Calculated properties

rhombohedral BaMg2Au4Al intermetallic (R-3m); r²SCAN; electric field gradient (EFG) V_zz at barium nuclei: -3.74 ×10²¹ V/m²; Ba-site field-gradient asymmetry parameter: 0.00; magnitude of C_Q(Ba): 21.3 MHz; highest-frequency Ba NQR line: 10.7 MHz; electric field gradient (EFG) V_zz at magnesium nuclei: 0.97 ×10²¹ V/m²; Mg-site field-gradient asymmetry parameter: 0.00
monoclinic La6Ir2In intermetallic (C2/m); r²SCAN; mean atomic volume: 29.9 Å^3/atom
monoclinic C16H14MnN8 (P2_1/c); r²SCAN+rVV10; electric field gradient (EFG) V_zz at manganese nuclei: 2.32 ×10²¹ V/m²; Mn-site field-gradient asymmetry parameter: 0.49; magnitude of C_Q(Mn): 18.5 MHz; highest-frequency Mn NQR line: 5.33 MHz
tetragonal Mo5Sb4 (molybdenum antimonide) (I4/m); r²SCAN; density of states at the Fermi energy including spin-orbit interaction: 0.56 per eV per atom
cubic YMgCo4 intermetallic (F-43m); r²SCAN; unscreened plasma frequency: 4.10 eV; √⟨v_F²⟩: 2.90 ×10⁵ m/s; ρ_0 × λ: 10.3 ×10⁻¹⁶ Ω m²; transport spin polarization P_t: 31 %
rhombohedral Ga12Al6Sn intermetallic (R-3m); r²SCAN; density of states at the Fermi energy including spin-orbit interaction: 0.34 per eV per atom
monoclinic Ti8Sn2Bi intermetallic (C2/m); r²SCAN; bulk modulus: 103 GPa
hexagonal Hf3Zr3CoGa2 intermetallic (P-62m); r²SCAN; per-atom electron population of the occupied Hf(5d) states: 3.0; centroid of the occupied Hf 5d PDOS (E_F = 0): -1.71 eV; per-atom electron population of the occupied Zr(4d) states: 3.1; centroid of the occupied Zr 4d PDOS (E_F = 0): -1.43 eV; per-atom electron population of the occupied Co(3d) states: 7.9; centroid of the occupied Co 3d PDOS (E_F = 0): -2.12 eV
orthorhombic La3Al3Ge2 (lanthanum aluminum germanide) (Cmcm); r²SCAN; average imaginary part of the interband relative permittivity (800–2500 nm): 27
triclinic C12H9BrCl2N2O4 (P-1); r²SCAN+rVV10; energy above the convex hull: 327 meV atom⁻¹; cohesive energy per atom: 4.88 eV atom⁻¹; density ρ: 1.87 g/cm^3
HfS2 (R-3m); r²SCAN+rVV10; band gap pressure coefficient: -164 meV/GPa; computed band gap volume deformation potential: 4.73 eV; computed V(∂E_g^dir/∂V): 1.89 eV; bulk modulus B: 28.8 GPa; vs experimental value: HfS2 (P-3m1): bulk modulus 31.9 GPa
cubic Y12Ni6Si (yttrium nickel silicide) (Im-3); r²SCAN; electric field gradient (EFG) V_zz at silicon nuclei: 0.00 ×10²¹ V/m²
tetragonal VRu3Ga2 intermetallic (P4/mmm); r²SCAN; mean atomic volume: 13.4 Å^3/atom
tetragonal CeIrAl4Si2 (cerium iridium aluminum silicide) (P4/mmm); r²SCAN; Ce-site μ_spin magnitude (incl. SOC): 0.91 μ_B
ScB12C2 (Imma); r²SCAN; electric field gradient (EFG) V_zz at scandium nuclei: 1.41 ×10²¹ V/m²; Sc-site field-gradient asymmetry parameter: 0.41; magnitude of C_Q(Sc): 7.49 MHz; highest-frequency Sc NQR line: 1.58 MHz; electric field gradient (EFG) V_zz at carbon nuclei: 2.56 ×10²¹ V/m²; C-site field-gradient asymmetry parameter: 0.02
tetragonal LaMnAgSi2 (lanthanum manganese silver silicide) (I-4m2); r²SCAN; real part of the dielectric function at 633 nm: 6.1; imaginary relative permittivity (2nk) at 633 nm: 18
tetragonal ScMgRh4Ga2 intermetallic (P4/mmm); r²SCAN; G: 88.8 GPa; Young modulus: 228 GPa; ν: 0.29; density ρ: 8.99 g/cm^3; bulk modulus B: 178 GPa; A^U: 0.01
Au3NbTe2Se2 (Cmm2); r²SCAN+rVV10; per-atom electron population of the occupied Te(5p) states: 4.3; DOS-weighted average of E − E_VBM over occupied Te 5p states: -3.31 eV; per-atom electron population of the occupied Se(4p) states: 4.5; DOS-weighted average of E − E_VBM over occupied Se 4p states: -3.76 eV
monoclinic Y20Si12C (P2/m); r²SCAN; mean Bader charge on yttrium atoms: 1.51 e; mean Bader charge on silicon atoms: -2.24 e; mean Bader charge on carbon atoms: -2.52 e
monoclinic LaNi3CuZn intermetallic (P2/m); r²SCAN; magnitude of C_Q(Cu): 29.0 MHz; highest-frequency Cu NQR line: 15.4 MHz; electric field gradient (EFG) V_zz at zinc nuclei: 6.76 ×10²¹ V/m²; Zn-site field-gradient asymmetry parameter: 0.69; magnitude of C_Q(Zn): 19.9 MHz; highest-frequency Zn NQR line: 5.55 MHz
orthorhombic ordered ScGa0.5Al0.5 (Pmma); r²SCAN; interband ε_2 at 0.5 eV: 12; interband ε_2 at 0.75 eV: 16; interband ε_2 at 1 eV: 21; interband ε_2 at 1.25 eV: 29; interband ε_2 at 1.5 eV: 42; interband ε_2 at 2 eV: 28
rhombohedral CaMg2Au4In intermetallic (R-3m); r²SCAN; σ_abs/V for a small spherical nanoparticle in water at λ = 400–700 nm: 14 μm²/μm³; σ_abs/V for a small spherical nanoparticle in water at λ = 700–1350 nm: 3.2 μm²/μm³
Cs2VI6 (R-3m); HSE; computed VBM–CBM gap: 0.00 eV
tetragonal ZnRu2O6 (zinc ruthenium oxide) (P4_2/mnm); r²SCAN; G: 78.7 GPa; Young modulus: 210 GPa; ν: 0.33; density ρ: 6.31 g/cm^3; bulk modulus B: 207 GPa; A^U: 3.3
Cs4Mg3Cl10 (I4/mmm); r²SCAN+rVV10; in-plane electron effective mass m*_ab: 0.40 m₀; electron effective mass m_e* along the c direction: 0.88 m₀
monoclinic FrPtTl intermetallic (C2/m); r²SCAN; computed SOC-corrected band gap: 0.00 eV
orthorhombic Ba4Al3Sn intermetallic (Pmm2); r²SCAN; density of states at the Fermi energy including spin-orbit interaction: 0.56 per eV per atom
tetragonal CoNi2Pd intermetallic (P4/mmm); r²SCAN; formation energy: 0.03 eV atom⁻¹
monoclinic Na3LiNp2S6 (sodium lithium neptunium sulfide) (C2/m); r²SCAN; shortest Np–S bond length: 2.70 Å; shortest Li–S bond length: 2.80 Å; shortest Na–S bond length: 2.85 Å
Prussian blue analogue CdPd(CN)6; r²SCAN; shortest C–N bond length: 1.15 Å; shortest Pd–C bond length: 2.00 Å; shortest Cd–N bond length: 2.33 Å
orthorhombic ScCuGa2 intermetallic (Pnma); r²SCAN; unscreened plasma frequency: 2.57 eV; √⟨v_F²⟩: 3.18 ×10⁵ m/s; ρ_0 × λ: 27.4 ×10⁻¹⁶ Ω m²; lowest Drude plasma frequency: 2.34 eV; maximum Drude plasma frequency: 2.87 eV; best-axis ρλ: 21.9 ×10⁻¹⁶ Ω m²
tetragonal SrMg2Cu4 intermetallic (I4/mcm); r²SCAN; mean Bader charge on strontium atoms: 1.30 e; mean Bader charge on magnesium atoms: 1.44 e; mean Bader charge on copper atoms: -1.04 e